Simulation summary

fluorinated wurtzite ZnO (10-10) surface carrying 11.9 F atoms per nm², etch step HF(g) → F (on 3 Zn) + H (on 1 O), with the surface's O-Zn parted (HF splitting its H-F bond, starting over Zn and O), in-plane cell area of 1.34 nm² by r2SCAN+rVV10 (remark: not checked against measurements; other bonds change too; the surface is metastable, as it has a lower form) → energy of the same dissociation (from the separated reactants to its lowest product found, which may be bonded otherwise than in the equation) -1.30 eV
gadolinium- and fluorine-doped tetragonal HfO2 (space group P42/nmc) with Gd on 12.5% of the cation sites and F on 6.25% of the anion sites, stress-free, Hf28Gd4O60F4 SQS supercell, one configuration by r2SCAN+rVV10 (remark: the tetragonal cell is distorted, and is tetragonal only on average) → effective coordination number of Gd 7.5, mean bond length of Gd 2.329 Å, effective coordination number of Hf 6.6, mean bond length of Hf 2.133 Å, effective coordination number of O 3.3, mean bond length of O 2.147 Å
a Si vacancy with added 3 H near the interface of SiO2 on the polar faces of 4H-SiC, 0.7 Å into the 4H-SiC from interface 1, the Si face, (0001), of 4H-SiC against SiO2 by DFT-r2SCAN (remark: one site in one model; this method missed its lab check) → C-H bond length (charge state 0) 1.093 Å, harmonic C-H stretch wavenumber (charge state 0) 3062 cm-1, anharmonic C-H stretch wavenumber (charge state 0) 2937 cm-1, harmonic C-D stretch wavenumber (charge state 0) 2248 cm-1, anharmonic C-D stretch wavenumber (charge state 0) 2181 cm-1
zircon-type ZrSiO4, substitutional fluorine on the oxygen site (FO), charge 0, spin 1/2, about Cs symmetry, nucleus: Zr with 7 O at 2.12 to 2.34 Å, with the most spin by PBEsol on HSE06 geometries (remark: not checked against measurements; this charge is never the stable one) → quadrupole coupling eQVzz/h of ⁹¹Zr 13.2 MHz
polar orthorhombic (Pca21) Hf0.5Zr0.5O2 with Ti on 12.5% of the cation sites, clamped to the polar phase's (111) plane at -2% biaxial strain, in its own lowest orientation, one quasi-random Hf14Zr14Ti4O64 cell by HSE06 on r2SCAN+rVV10 geometries (remark: not checked against measurements) → highest filled level relative to the polar Pca21 film's (aligned at the anions) 0.00 eV, lowest empty level relative to the polar Pca21 film's (aligned at the anions) 0.00 eV
amorphous In-Ga-Zn-O (In:Ga:Zn = 1:4:1), Ga atom (bonded to 4 O at 1.81 to 1.92 Å) (the higher in coupling of 2 such), quenched sample no. 3, free of defects by HSE06 on r2SCAN geometries (remark: such values missed their lab check; a learned potential made the glass) → quadrupole coupling C_Q of ⁷¹Ga 26.3 MHz
ordered Hf0.5Zr0.5O2 (space group No. 7), lanthanum–nitrogen complex (LaHf–NO), polar orthorhombic phase, Hf and Zr in alternate (001) planes, charge +1, spin 1/2, on the O site with 2 Hf and 2 Zr at a mean 2.19 Å, about C1 symmetry, nucleus: Hf with 6 O at 1.97 to 2.27 Å and 1 N at 2.15 Å, 2.15 Å from the atom with the most spin by r2SCAN on HSE06 geometries (remark: this charge is never the stable one; the isotropic part lacks core polarization) → isotropic ¹⁷⁷Hf hyperfine coupling a -11.6 MHz, axial ¹⁷⁷Hf hyperfine coupling b (A∥ = a + 2b) -0.27 MHz
gaseous CoH(iPr-amd)⁺, quintet, cation of: (N,N'-diisopropylacetamidinato)hydridocobalt by r2SCAN-D4//ωB97X-D3(BJ) (remark: the singlet is spin-contaminated, so the true gap may differ much; a ground state's spin is unsure) → electronic energy of the singlet relative to the quintet 0.28 eV
h-boron nitride, magnesium–nitrogen complex (MgB–NB), at the measured lattice, charge +2, spin 1/2, about C1 symmetry, nucleus: N with 2 B at 1.43 Å and 1 Mg at 1.97 Å, with the most spin by r2SCAN on HSE06 geometries (remark: in a test radical the isotropic part was over 25% off the all-electron value) → isotropic ¹⁴N hyperfine coupling a 52.9 MHz, axial ¹⁴N hyperfine coupling b (A∥ = a + 2b) 31.3 MHz
α-aluminum(III) oxide (space group No. 167), substitutional silicon on the oxygen site (SiO) by DFT-HSE06 → relaxation energy (hole capture at charge +3) 1.85 eV, mean phonon energy (hole capture at charge +3) 72 meV, lower bound on the Huang Rhys factor (hole capture at charge +3) 25.6, classical barrier to nonradiative capture (hole capture at charge +3) 0.79 eV, emission peak if radiative (hole capture at charge +3) 2.41 eV
antiferrodistortive strontium titanium trioxide, substitutional nickel on the titanium site (NiTi), overall spin moment 0 μB when the defect charge is 0, 1 μB when it is -1 by HSE06 + one-dimensional multiphonon theory (remark: one charge is never the lowest (negative U); the carrier changes its orbital on the way; depends on the cell's size; may include a distortion of the host itself; other routes probably dominate; such values missed their lab check badly, and real capture can be far faster) → direct multiphonon capture cross-section at 300 K (hole capture at charge -1) 6.6e-16 cm², direct multiphonon capture cross-section at 150 K (hole capture at charge -1) 1.1e-15 cm², direct multiphonon capture cross-section at 450 K (hole capture at charge -1) 4.8e-16 cm², direct multiphonon capture coefficient at 300 K (hole capture at charge -1) 4.3e-09 cm³/s, activation energy of the capture cross-section near 300 K (hole capture at charge -1) -0.02 eV
siloxane-bridged bare (0001) termination of α-quartz SiO2, Cl atom (bonded to Si of the surface) of the adsorbed product of the step HfCl4 → HfCl3* + Cl*, adsorbate coverage of 0.70 per nm² by r2SCAN on r2SCAN+rVV10 geometries (remark: the product may have lower forms) → Bader charge of Cl (ground state) -0.72 e, Bader charge of Cl (with the core hole, counting its charge) 0.02 e, adsorbate's gain of Bader electrons with the core hole (which overstates the charge transfer) 0.21